Relaxed structures from a DFT study of the aqueous cleavage of the Si-Ge bond of SiH2(GeH3)-GeH3 (a cluster model of SiGe) by OH⁻; 4 further explicit waters

They can include metastable forms and fragments. Learned potentials proposed many of the starting structures.

The reactants' complex (2 Ge, 17 H, 5 O and 1 Si atoms, charge -1, singlet), relaxed in B3LYP-D4 in a continuum of water:
25
pbc="F F F"
Ge -0.216 -2.138 0.998
Si -2.332 -1.03 0.923
Ge -2.25 1.049 2.097
O 2.138 1.182 -0.871
O -0.292 -1.107 -2.612
O -0.341 1.486 -1.563
O 1.849 1.492 1.718
O 2.461 -1.099 -2.065
H 0.085 -2.559 2.452
H 0.917 -1.216 0.523
H -0.218 -3.41 0.124
H -2.753 -0.791 -0.483
H -3.359 -1.902 1.559
H -1.261 2.022 1.418
H -3.632 1.735 2.141
H -1.773 0.833 3.548
H 2.691 1.888 -1.234
H 0.677 -1.218 -2.479
H -0.456 -0.212 -2.238
H 0.639 1.412 -1.279
H -0.825 1.69 -0.749
H 0.899 1.646 1.833
H 1.969 1.38 0.716
H 2.393 -0.183 -1.613
H 2.99 -0.95 -2.863

The products' complex (2 Ge, 17 H, 5 O and 1 Si atoms, charge -1, singlet), relaxed in B3LYP-D4 in a continuum of water:
25
pbc="F F F"
Ge 2.524 -1.384 -0.981
Si 0.208 -1.394 -1.624
Ge 1.169 2.686 -0.207
O -2.328 1.152 -0.428
O -0.774 -0.964 -0.42
O 0.122 -0.7 2.042
O -1.826 1.323 2.336
O -2.667 -2.578 0.51
H 3.439 -1.936 -2.105
H 2.79 -2.265 0.265
H 3.062 0.025 -0.636
H 0.089 -0.503 -2.82
H -0.071 -2.778 -2.127
H 2.512 3.344 -0.575
H 1.365 1.776 1.014
H 0.141 3.783 0.127
H -1.124 0.635 2.353
H 0.665 1.86 -1.401
H -1.715 0.356 -0.489
H 0.979 -0.253 1.985
H -0.171 -0.815 1.086
H -2.068 1.364 1.384
H -2.506 -2.609 1.464
H -1.869 1.859 -0.906
H -1.944 -1.984 0.153

An intermediate (2 Ge, 17 H, 5 O and 1 Si atoms, charge -1, singlet), relaxed in B3LYP-D4 in a continuum of water:
25
pbc="F F F"
Ge 2.03 1.152 -0.585
Si 1.033 -0.667 0.605
Ge 2.42 -2.293 -1.002
O -0.018 0.307 1.726
O -2.497 -0.721 2.082
O -1.292 2.36 0.503
O -1.688 1.029 -1.86
O -3.229 -0.988 -0.626
H 1.511 1.174 -2.046
H 3.569 1.002 -0.683
H 1.765 2.574 -0.014
H 1.801 -1.31 1.708
H -0.168 -1.314 0.022
H 2.322 -2.165 -2.576
H 2.053 -3.827 -0.853
H 3.991 -2.39 -0.85
H 0.441 0.658 2.505
H -3.035 -0.037 2.507
H -1.585 -0.33 2.022
H -0.812 1.64 0.993
H -0.628 3.056 0.381
H -0.808 0.746 -2.151
H -1.518 1.561 -1.042
H -2.674 -0.323 -1.089
H -2.985 -0.894 0.322

An intermediate (2 Ge, 17 H, 5 O and 1 Si atoms, charge -1, singlet), relaxed in B3LYP-D4 in a continuum of water:
25
pbc="F F F"
Ge 0.895 1.538 2.308
Si -0.642 -0.244 2.746
Ge -1.62 1.628 -0.929
O -0.357 -2.531 -0.331
O 1.616 0.141 -2.313
O 2.181 -1.498 -0.156
O -1.53 -0.669 1.405
O -0.657 -1.363 -2.863
H 1.793 1.244 1.089
H 0.17 2.876 2.053
H 1.814 1.732 3.536
H -1.544 0.158 3.86
H 0.094 -1.46 3.174
H -2.057 1.156 -2.399
H -0.156 2.106 -1.379
H -2.275 3.08 -1.051
H -0.832 -1.933 0.288
H 1.881 -0.382 -1.517
H -0.549 -2.163 -1.226
H 1.121 0.902 -1.956
H 2.211 -0.939 0.635
H -1.664 0.062 0.717
H -1.352 -0.687 -2.78
H 1.281 -1.914 -0.142
H 0.177 -0.841 -2.769
